First-principles data

At the r2SCAN+rVV10//rev-vdW-DF2 level, the reaction Ru(CH3)Cp(CO)2* + H* → RuCp(CO)2* + CH4* on Ru(0001) precovered with 10.1 H per nm² (simulation cell of 1.59 nm² in the surface plane) (remark: the same calculation in rev-vdW-DF2 missed its lab check on clean surfaces' barriers; the search may have missed a lower arrangement of the layer; the clean surface's value is doubtful; the clean surface's cell may differ in width) shows a change in apparent activation energy relative to the clean surface, both measured from the gas phase of 0.34 eV.